Simulation summary

At the r2SCAN level, Cl diffusion along the Σ9 (221)[1-10] symmetric tilt grain boundary in fcc Rh (remark: this method missed its lab check) shows a Cl_Rh–V_Rh pair migration barrier along [11̄0] of 1.45 eV, a Cl_Rh–V_Rh pair migration barrier along [114̄] of 1.45 eV, an activation energy for migration of the Cl interstitial or interstitialcy along [11̄0] of 0.59 eV and an activation energy for migration of the Cl interstitial or interstitialcy along [114̄] of 2.33 eV.